DFT results

* Zn2SSe in R3m, -1% equibiaxial strain in (0001): r²SCAN calculated lowest direct band-gap energy E_dir 2.048 eV
* HfZrO4 in Pmn21: r²SCAN calculated lowest direct band-gap energy E_dir 3.650 eV
* Cu2Al2SSe3 in C2: r²SCAN50 calculated lowest direct band-gap energy E_dir 5.407 eV
* Y3ScO6 in R-3, -1% strain applied along the [11-20] axis: HSE calculated lowest direct band-gap energy E_dir 6.200 eV
* RbLiMgTe2 in I-4m2: HSE calculated lowest direct band-gap energy E_dir 3.220 eV
* Na2LiInBr2Cl4 in P1, +1.6% strain applied along the [100] axis: GGA-PBEsol calculated lowest direct band-gap energy E_dir 3.375 eV
* FeRuB2 in Imm2: HISS (remark: doubtful) calculated lowest direct band-gap energy E_dir 1.624 eV
* RbTaO3 in Pm-3m: HISS+SOC calculated lowest direct band-gap energy E_dir 4.446 eV
* GaAlN2 in Pmmn, +3% [010]/[001] shear strain: DFT-LDA calculated lowest direct band-gap energy E_dir 2.111 eV
* AlBAs2 in P-4m2, -0.5% biaxial strain in the (001) plane: TM calculated lowest direct band-gap energy E_dir 0.700 eV
* MgBeZn2Te4 in R3m, -2.4% (10-10) biaxial strain, out-of-plane dimension fixed: TASK calculated lowest direct band-gap energy E_dir 3.123 eV
* InScGe2O7 in C2: GGA-PBEsol calculated lowest direct band-gap energy E_dir 2.925 eV
* HgZn4SSe4 in R3m: Hartree-Fock calculated lowest direct band-gap energy E_dir 7.355 eV
* Rb2LiAsF6 in Fm-3m: GW (G0W0 from PBE) calculated lowest direct band-gap energy E_dir 7.702 eV
* Mg2CdZnO4 in R3m: DD-r²SCANH calculated lowest direct band-gap energy E_dir 3.941 eV
* Mg2Zn3S5 in R3m, +2.25% [1-100]/[11-20] shear strain: HSE calculated lowest direct band-gap energy E_dir 3.456 eV, ΔE vs. the undeformed cell 0.927 meV/atom, shear component of the stress tensor 0.628 GPa
* In2GaAl2Sb5 in R3m: HSE calculated lowest direct band-gap energy E_dir 0.618 eV
* SiGe in P-6m2: GFN1-xTB (tight binding) calculated lowest direct band-gap energy E_dir 1.179 eV
* HgF2 in Pnma, uniaxially strained by +3% along [100], zero transverse strain: DD-r²SCANH calculated lowest direct band-gap energy E_dir 4.146 eV
* Ga3P2As in P3m1, +3% equibiaxial strain in (0001): HSE calculated lowest direct band-gap energy E_dir 1.636 eV
* Ba3SrPb2S8 in C2: HISS calculated lowest direct band-gap energy E_dir 3.195 eV, direction-averaged hole mass m_h (harmonic mean) 0.750 mₑ
* Ga4AlP4As in Imm2, +1.6% biaxial strain in the (010) plane, other dimensions held: BEEF-vdW calculated lowest direct band-gap energy E_dir 1.100 eV
* Pb3S2Se in Cmcm: HSE calculated lowest direct band-gap energy E_dir 1.823 eV
* Na2YBiTe4 in P2/m, +1% equibiaxial strain in (100): HSE calculated lowest direct band-gap energy E_dir 2.040 eV